First-principles data

B2GP-PLYP-D3(BJ)//ωB97X-D3(BJ) gives vapor-phase GeH2(AsH3) splitting into neutral GeH2 and AsH3 fragments (remark: not checked against measurements) a 0 K bond dissociation energy of 0.74 eV.
HSE06 on r2SCAN geometries predicts that an In atom (bonded to 4 O at 2.03 to 2.08 Å) in amorphous indium gallium zinc oxide with an atomic ratio of In:Ga:Zn = 5:1:6 (quenched structure 1, no defects) (remark: such values missed their lab check, which had only other elements; a learned potential made the glass) has a quadrupole coupling constant C_Q of ¹¹⁵In of 308 MHz.
r2SCAN-D4//ωB97X-D3(BJ) predicts that the gas-phase dissociative electron attachment e⁻ + SeF2 → SeF + F⁻ (remark: not checked against measurements) has a thermochemical threshold at 0 K of 0.28 eV.
DFT-r2SCAN gives a free-standing 1.07 nm diameter [001] nanowire of NiSi (Pnma) (42 atoms per repeat, as Ni21Si21) (remark: partly reconstructed from the ideal cut) a DOS at EF of 0.434 states/(eV atom).
DFT-r2SCAN predicts that an O atom (neighbours Ga at 1.83 Å (which has 4 O), Zn at 2.03 Å (4 O), In at 2.10 Å (5 O)) in low-density amorphous InGaZnO4 (5.24 g/cm³) (quenched structure 1, no defects) (remark: not checked against measurements; a learned potential made the glass) has an initial-state O 1s binding energy relative to the average for oxygen in the defect-free film of -0.16 eV.
B2GP-PLYP-D3(BJ)//ωB97X-D3(BJ) gives the gas-phase dissociative ionization e⁻ + MoO2Cl(OiPr) → MoO2Cl⁺ + OiPr + 2 e⁻ (remark: not checked against measurements) a thermochemical threshold at 0 K of 13.60 eV.
r2SCAN+rVV10 predicts that polar Pca2₁ HfO2 containing Al on 6.25% of cation sites together with compensating O-site vacancies on 1.56% of O sites (-1% biaxial strain relative to the polar phase's (111) plane, lowest-energy orientation for this phase, one Hf30Al2O63 SQS cell) has a mean qB(Al) of 2.60 e, a mean qB(Hf) of 2.73 e and a mean qB(O) of -1.38 e.
DD-PBE0 gives interstitial O in a non-crystalline In-Ga-Zn mixed oxide (In:Ga:Zn = 1:2:1 by moles of metal) (at a site where it rests at charge 0 as a peroxide ion, with O bonded to Zn at 2.04 Å, Zn at 2.04 Å, Zn at 2.05 Å, and O bonded to Ga at 2.01 Å, In at 2.20 Å) (remark: a learned potential made the glass; not checked against measurements, and a related check on crystals missed; one site in one model; includes a lasting rearrangement of the glass) a transition level ε(0/-2) measured down from the CBM of 1.58 eV and a transition level ε(0/-2) measured from the VBM of 2.19 eV.
rev-vdW-DF2 gives the reaction CH3C(O)NCH2* → CH3C(O)NCH* + H* on Ni(111) (remark: this method missed its lab check) a transition-state energy relative to the adsorbed reactant of 0.68 eV and an apparent activation barrier, referenced to the gas-phase reactant of -1.50 eV.
r2SCAN-D4//ωB97X-D3(BJ) gives the gas-phase ion-pair dissociation e⁻ + NbF4Cl → NbF4⁺ + Cl⁻ + e⁻ (remark: not checked against measurements) a thermochemical threshold at 0 K of 8.29 eV.
DFT-HSE06 gives Sb_{N} in beta-trisilicon tetranitride (P63/m) (charge -1, spin 1/2, on the N site with 3 Si at a mean 1.74 Å, about Cs symmetry, nucleus: Si with 4 N at 1.73 to 1.74 Å, 4.59 Å from the atom with the most spin) (remark: this charge is never the stable one; the isotropic part lacks core polarization) a ²⁹Si isotropic hyperfine coupling constant of -56.3 MHz and an A_dip(²⁹Si) (A∥ = A_iso + 2A_dip) of -3.40 MHz.
PBEsol + Landauer transport gives the bcc W(110) / 7 atomic planes of N-terminated rock-salt TiN(111) / fcc Cu(111) junction (listed from the bottom up, matched at 10:9:12 surface cells, strained by up to 2.2%, each crystal's close-packed rows turned from the last one's by 0° then 29°) (remark: the same calculation in r2SCAN missed its lab check on sharp joins of pure metals; an idealized interface) a resistance-area product of 9.51 fΩ m², an electron reflection coefficient R (mean), bottom W side incidence of 89.6 %, an average electron reflection coefficient, incident from the top Cu of 91.5 % and a Landauer–Büttiker conductance per unit area of 0.09516 ×10¹⁵ S/m².
scalar-relativistic r2SCAN gives an isolated system of one neutral sulfur atom and one neutral germanium atom (lowest-lying state found, measured from the free-atom dissociation limit) (remark: not checked against measurements) an energy relative to the separated atoms at R = 1.8 Å of -4.914 eV.
r2SCAN+rVV10 predicts that one CO molecule in borophosphosilicate glass with three B and two P to 14 Si (modelled as Si28B6P4O75) (at one cell's bottleneck, in a ring of 7 Si, 2 B and 9 O atoms, centred 2.34 Å from the nearest atom of the undisturbed glass, closest contact C to O 2.61 Å, at the transition state) (remark: the glass is a bond-switching model) has a highest harmonic frequency of the guest (host atoms fixed) of 2150 1/cm, a 2nd highest harmonic eigenfrequency of the guest with the glass immobilised of 270 1/cm, a 3rd highest guest harmonic frequency in the frozen-host approximation of 210 1/cm, a 4th highest harmonic eigenfrequency of the guest with the glass immobilised of 180 1/cm and a 5th highest harmonic eigenfrequency of the guest with the glass immobilised of 140 1/cm.
DFT-HSE06 gives Cl_{As} in zinc blende gallium(III) arsenide (F-43m) (energetically preferred configuration in each charge state) a V_rel (q = +2, EF = VBM) of 12.9 Å3, a relaxation volume in charge state +2 with the Fermi level at the conduction band minimum of 50.4 Å3, a dΔE_f/dε for (001) in-plane biaxial strain (positive in tension), q = +2, εF = 0 at the VBM of -67 meV/% and a linear coefficient of E_f(ε) for uniaxial stress in the [110] direction, ε > 0 in tension, charge state +2, εF at the VBM of -33 meV/%.
CCSD(T)//PBE0-D3(BJ) gives the gas-phase reaction InH2(NHtBu) → InH + tBuNH2 (remark: not checked against measurements) a ΔrH(298 K) of 17.1 kJ/mol.